Computed values

GGA-PBEsol predicts that PdTl2Br4Cl2 (No. 139) has a volume of 27.3 Å³/atom.
HISS gives an ultrathin sheet of SrGe2P2 (No. 166) (1 layer) (remark: doubtful: this k-mesh is coarse for a metal) an ionization energy of 5.21 eV.
r²SCAN predicts that the (110) surface of Pt3Cu2 (P4/m) (4.3 Å film) has a density of states within about 0.2 eV of the Fermi level of 1.000 states/eV per atom.
r2SCAN+rVV10 predicts that CrPt3 (No. 194) has a net moment of 0.78 μB/atom. Experimentally, CrPt3 (Cu3Au type, Pm-3m) has a saturation moment per atom of 0.545 μB (0 K, ordered state).